Computed values

Formula & Case & Method & Remark & Result \\
\hline
methylated a-SiO$_{2}$ slab modeling SiOCH, bearing 2.8 Si-CH$_{3}$ groups and 1.4 OH groups per nm² & reaction [CO2]H* + RuO4 → [CO2]ORuO2(OH)* at a full inhibitor layer of HCOOH (bound by HCOOH + OH* → CHO2* + H2O; 1.4 per nm²), 1.45 nm² surface unit cell & rev-vdW-DF2//r2SCAN+rVV10 & not checked against measurements; one patch of a glass that a learned potential made; the slab may have a lower form & transition-state energy (relative to the separated reactants) 0.37 eV; activation barrier (from the adsorbed state) 0.76 eV; reaction energy (from the separated reactants to the adsorbed products) -1.52 eV \\
amorphous Si3N4 with 4.3 NH2 and 4.3 NH per nm² & reaction [C2F3O2]* + Ru(tmm)(CO)3 → [C2F3O2]Ru(tmm)(CO)2* + CO (Ru(tmm)(CO)3 = tricarbonyl(trimethylenemethane)ruthenium) at a full inhibitor layer of CF3COOH (bound by CF3COOH + NH2* → C2O2F3* + NH3; 3.4 per nm²), 1.16 nm² cell & optB88-vdW//r2SCAN+rVV10 & not checked against measurements; an unconfirmed saddle; its edge-sharing tetrahedra may be unusually reactive; one patch of a glass that a learned potential made; the slab has a lower form & transition-state energy (relative to the separated reactants) 0.97 eV; activation barrier (from the adsorbed state) 1.71 eV \\
clean (100)-oriented TiN surface & reaction RuCp2 → C10H9Ru* + H* (by C-H scission, on the surface's metal atoms; RuCp2 = bis(cyclopentadienyl)ruthenium) at a full inhibitor layer of butylphosphonic acid (bound by BuPO3H2 → PC4H10O3* + ½ H2; 5.6 per nm²), less one molecule per cell,, 1.78 nm² surface unit cell & optB88-vdW//r2SCAN+rVV10 & not checked against measurements; from a constrained structure, not a true saddle & transition-state energy (relative to the separated reactants) 4.62 eV; activation barrier (from the adsorbed state) 5.46 eV; shift of the transition-state energy by the inhibitor (inhibited less uninhibited surface, each at its best site) 3.94 eV \\
bare tungsten(110) & reaction [CH3O3S]* + Hf(NMe2)4 → NMe2* + [CH3O3S]Hf(NMe2)3* (Hf(NMe2)4 = tetrakis(dimethylamido)hafnium) at a full inhibitor layer of methanesulfonic acid (bound by MeSO3H → CH3SO3* + ½ H2; 6.1 per nm²), 1.48 nm² surface unit cell & rev-vdW-DF2//r2SCAN+rVV10 & not checked against measurements; an inhibitor lifts off the surface, over an unknown barrier; from a constrained structure, not a true saddle; includes a rearrangement of the surface & transition-state energy (relative to the separated reactants) 6.49 eV; activation barrier (from the adsorbed state) 7.14 eV \\
bare molybdenum(110) & reaction [C4H9S]* + GaMe3 → Me* + [C4H9S]GaMe2 (GaMe3 = trimethylgallium) at a full inhibitor layer of butanethiol (bound by BuSH → C4H9S* + ½ H2; 5.9 per nm²), 1.54 nm² surface unit cell & r2SCAN+rVV10 & not checked against measurements; a higher saddle may lie on the way; from a constrained structure, not a true saddle & transition-state energy (relative to the separated reactants) 2.15 eV; activation barrier (from the adsorbed state) 2.56 eV \\
bare ruthenium(0001) & reaction Hf(NMe2)4 → C8H23HfN4* + H* (by C-H scission; Hf(NMe2)4 = tetrakis(dimethylamido)hafnium) at a full inhibitor layer of CF3COOH (bound by CF3COOH → C2O2F3* + ½ H2; 6.3 per nm²), less one molecule per cell,, 1.57 nm² surface unit cell & r2SCAN+rVV10 & not checked against measurements & transition-state energy (relative to the separated reactants) -0.02 eV; shift of the transition-state energy by the inhibitor (inhibited less uninhibited surface, each at its best site) 3.56 eV; reaction energy (from the separated reactants to the adsorbed products) -1.12 eV \\
amorphous HfO$_{2}$ with 6.7 OH per 100 Å² of surface & reaction [C2H5S]* + HfCp(NMe2)3 → NMe2* + [C2H5S]Hf(C5H5)(NMe2)2 (HfCp(NMe2)3 = (cyclopentadienyl)tris(dimethylamido)hafnium) at a full inhibitor layer of ethanethiol (bound by EtSH + OH* → C2H5S* + H2O; 3.3 per nm²), less one molecule per cell,, 1.19 nm² surface unit cell & ωB97M-V//r2SCAN+rVV10 & not checked against measurements; a lower path may exist; from a constrained structure, not a true saddle; one patch of a glass that a learned potential made; the products lie above the transition state & transition-state energy (relative to the separated reactants) -0.40 eV \\
amorphous Al2O3 with 7.2 OH per nm² & reaction O-H* + MoO2Br2 → O-MoO2Br* + HBr at a full inhibitor layer of acetic acid (bound by AcOH + OH* → C2H3O2* + H2O; 5.4 per nm²), 1.11 nm² cell & optB88-vdW//r2SCAN+rVV10 & not checked against measurements; one patch of a glass that a learned potential made; the reference layer relaxed to a lower form; the slab has a lower form & transition-state energy (relative to the separated reactants) 0.80 eV; activation barrier (from the adsorbed state) 1.69 eV; shift of the transition-state energy by the inhibitor (inhibited less uninhibited surface, each at its best site) 1.74 eV; reaction energy (from the separated reactants to the separated products) 0.98 eV \\
wurtzite CoO(0001) with 5.7 bridging OH per nm² (a model of native cobalt oxide) & reaction aniline → NHPh* + H* (by N-H scission), 1.40 nm² surface unit cell & HSE06-D3(BJ)//r2SCAN+rVV10 & r2SCAN+rVV10 missed its lab check on barriers; a lower path may exist & transition-state energy (relative to the separated reactants) -0.44 eV \\
bare Cu(111) & reaction [C4H9S]* + Ru(dmbd)(CO)3 → [C4H9S]Ru(dmbd)(CO)2* + CO (Ru(dmbd)(CO)3 = tricarbonyl(2,3-dimethylbutadiene)ruthenium) at a full inhibitor layer of butanethiol (bound by BuSH → C4H9S* + ½ H2; 6.1 per nm²), less one molecule per cell,, 1.48 nm² cell & optB88-vdW//r2SCAN+rVV10 & not checked against measurements; a higher saddle may lie on the way; a spectator ligand has slipped on or left its metal & transition-state energy (relative to the separated reactants) 2.83 eV; activation barrier (from the adsorbed state) 3.64 eV \\
a-SiCN:H with 39 at.% H (modeled as Si$_{36}$N$_{22}$C$_{28}$H$_{54}$) & reaction Si-CH3 + NH3 → Si-NH2 + CH4 of one molecule with one Si-CH3 bond, single typical site: bond length 1.87 Å, Si under attack with 2 N and 2 C neighbors, departing C with 3 H and 1 Si neighbors and angles to the bond of 107°, 111° and 115° & rev-vdW-DF2 on r2SCAN+rVV10 geometries & barely checked against measurements; the glass is a bond-switching model; probably about 0.2 eV too low, to judge by coupled cluster on molecules & transition-state energy (relative to the free gas and the empty glass) 2.24 eV \\
amorphous SiC:H dielectric whose H atomic fraction is 42% (represented by Si$_{40}$C$_{44}$H$_{60}$) & reaction Si-Si + HCl → Si-Cl + H-Si of one molecule with one Si-Si bond, at one 2.49 Å bond picked for a low product, with the attacked Si bonded to 1 H, 2 C and 1 Si, and the leaving Si to 3 C and 1 Si at angles of 98°, 107° and 135° to the bond & rev-vdW-DF2 on r2SCAN+rVV10 geometries & barely checked against measurements; the glass is a bond-switching model; probably about 0.2 eV too low, to judge by coupled cluster on molecules; the highest of 3 saddles & transition-state energy (relative to the free gas and the empty glass) 2.11 eV; activation barrier (from the molecule's lowest state beside the bond) 1.74 eV \\